Simulation summary

crystal & case & method & remark & result \\
\hline
α-cristobalite SiO2(101) with 4.9 single silanols per nm² & band of the Si-O stretch of OH bonded to Hf and Si (one mode per cell) at the reacting site after the step Hf-O-H* + SiH3(NiPr2) → Hf-O-SiH3* + HNiPr2 (earlier: HfCl4 binds at O-H and loses Cl as HCl, then H2O replaces the grafted group's Cl with OH, releasing HCl (three times)), 1.6 nm² cell & DFT-PBEsol & such values missed their lab check in r2SCAN+rVV10; the product may have lower forms & harmonic frequency 823 cm^-1 \\
the reaction CHCHCHCCHCH* + O* → CHCHCCHCCH* + OH* on Rh(100) & - & r2SCAN+rVV10//rev-vdW-DF2 & not checked against measurements & energy of reaction with all species adsorbed separately -0.30 eV \\